DFT results

Within DFT-LDA, monoclinic TiMo6Al (C2/m, no. 12) is found to have a D(E) averaged from about 0.4 eV below to about 0.4 eV above EF of 0.733 states/eV per atom.

A substitutional Si impurity at the Ga site (5-fold site) in orthorhombic Sr2MgGa3Al4 (C222, no. 21) (site fraction 1/9) was studied in HSE06 hybrid DFT, where its D(E) averaged from about 0.4 eV below to about 0.4 eV above EF equals 0.226 states/eV per atom.

Within r2SCAN meta-GGA, Bi substituting for Cu in CuCr2Se4 (I41/amd) (1 in 4) is found to have a D(E) averaged from about 0.4 eV below to about 0.4 eV above EF of 0.259 states/eV per atom, a near-EF spin polarization of 57.93 %, a net spin magnetic moment per cell of 22.08 μB and a max. atomic spin moment ms of 3.095 μB.

A substitutional Au impurity at the Ag site in tetragonal Hf3Mn2Ag (P4/mmm, no. 123) (site fraction 1/4) was studied in r2SCAN meta-GGA, where its D(E) averaged from about 0.4 eV below to about 0.4 eV above EF equals 0.711 states/eV per atom.

Sn substituting for Cu (site 3 of 3) in η2-AlCu (C2/m) (1 in 15) was studied in BEEF-vdW, where its D(E) averaged from about 0.4 eV below to about 0.4 eV above EF equals 0.257 states/eV per atom.

A neutral Zn vacancy in triclinic BaAg10Zn2 (P-1, no. 2) (supercell size: 26 atoms) was studied in rev-vdW-DF2, where its D(E) averaged from about 0.4 eV below to about 0.4 eV above EF equals 0.330 states/eV per atom.

monoclinic BaMgAg2In2 (C2/m, no. 12) was studied in DFT-LDA, where its D(E) averaged from about 0.4 eV below to about 0.4 eV above EF equals 0.506 states/eV per atom.

A substitutional Sb impurity at the Te site (site 1 of 4) in monoclinic PtSTe (Pm, no. 6) (site fraction 1/8) was studied in rev-vdW-DF2, where its D(E) averaged from about 0.4 eV below to about 0.4 eV above EF equals 0.288 states/eV per atom.

Within r²SCAN+SOC, hexagonal Hf2Ge (P-62m, no. 189) is found to have a D(E) averaged from about 0.4 eV below to about 0.4 eV above EF of 0.468 states/eV per atom.

A neutral Ca interstitial in Ca3YIn12 (P4/mmm) (32-atom cell) was studied in BEEF-vdW, where its D(E) averaged from about 0.4 eV below to about 0.4 eV above EF equals 0.470 states/eV per atom.

A substitutional Zr impurity at the Hf site (next to 6 C) in rhombohedral Hf4NbC4N (R-3m, no. 166) (site fraction 1/16) was studied in r2SCAN meta-GGA, where its D(E) averaged from about 0.4 eV below to about 0.4 eV above EF equals 0.215 states/eV per atom.

A substitutional Ag impurity at the Cu site in monoclinic PtCuTe4 (P2/m, no. 10) (site fraction 1/8) was studied in HSE06 hybrid DFT, where its D(E) averaged from about 0.4 eV below to about 0.4 eV above EF equals 0.360 states/eV per atom.

Within HSE06 hybrid DFT, a substitutional Cu impurity at the Pt site in tetragonal PtPd6Ag (P4/mmm, no. 123) (site fraction 1/4) is found to have a D(E) averaged from about 0.4 eV below to about 0.4 eV above EF of 0.963 states/eV per atom.

Within DFT (PBEsol), the neutral C self-interstitial in rhombohedral Sc8CS4 (R-3m, no. 166) (supercell size: 26 atoms) is found to have a D(E) averaged from about 0.4 eV below to about 0.4 eV above EF of 0.493 states/eV per atom.

orthorhombic Ca4Nb4SnGe3 (Amm2, no. 38) was studied in vdW-DF2, where its D(E) averaged from about 0.4 eV below to about 0.4 eV above EF equals 0.626 states/eV per atom.

A neutral Hf vacancy (8-fold site) in hexagonal Hf5Pt3 (P63/mcm, no. 193) (supercell size: 32 atoms) was studied in HSE06 hybrid DFT, where its D(E) averaged from about 0.4 eV below to about 0.4 eV above EF equals 0.526 states/eV per atom.

Within DFT (PBEsol), a substitutional Hf impurity at the Ti site in monoclinic TiBi4 (C2/c, no. 15) (site fraction 1/6) is found to have a D(E) averaged from about 0.4 eV below to about 0.4 eV above EF of 0.680 states/eV per atom.

A substitutional Bi impurity at the Si site in hexagonal Y5Si3 (P63/mcm, no. 193) (site fraction 1/12) was studied in DFT (PBEsol), where its D(E) averaged from about 0.4 eV below to about 0.4 eV above EF equals 0.688 states/eV per atom.

Within r2SCAN meta-GGA, a substitutional Pt impurity at the Ni site (next to 4 Cu and 8 Ni) in tetragonal Co3Ni4Cu (P4mm, no. 99) (Pt doping level: 6.25%) is found to have a D(E) averaged from about 0.4 eV below to about 0.4 eV above EF of 0.899 states/eV per atom, a near-EF spin polarization of -69.03 %, a net spin magnetic moment per cell of 33.24 μB and a max. atomic spin moment ms of 1.975 μB.

Within r²SCAN+SOC, a neutral Sn vacancy (next to 12 Pd) in tetragonal Pd7Au6Sn3 (P4/mmm, no. 123) (supercell size: 32 atoms) is found to have a D(E) averaged from about 0.4 eV below to about 0.4 eV above EF of 0.400 states/eV per atom.

Within HSE06 hybrid DFT, Cd substituting for Al in PdGa4Al (I4/mcm) (25% Cd) (remark: doubtful) is found to have a D(E) averaged from about 0.4 eV below to about 0.4 eV above EF of 0.246 states/eV per atom.

Mn substituting for Sb in Sc3Sb2Te (C2/m) (1 in 10) was studied in HSE06 hybrid DFT, where its D(E) averaged from about 0.4 eV below to about 0.4 eV above EF equals 0.227 states/eV per atom.

Within r2SCAN meta-GGA, tetragonal Cr4Sn (I4/m, no. 87) is found to have a D(E) averaged from about 0.4 eV below to about 0.4 eV above EF of 0.657 states/eV per atom.

Within r2SCAN meta-GGA, a neutral Mg vacancy in tetragonal MgZr2Rh (P4mm, no. 99) (supercell size: 32 atoms) is found to have a D(E) averaged from about 0.4 eV below to about 0.4 eV above EF of 0.614 states/eV per atom.